{"formula": "CrB-type SrSi", "sg": "Cmcm", "case": "+2.4% biaxial strain in the (100) plane", "xc": "DFT (PBEsol)", "average DOS within approximately ±0.2 eV of the Fermi level [states/eV per atom]": 0.352}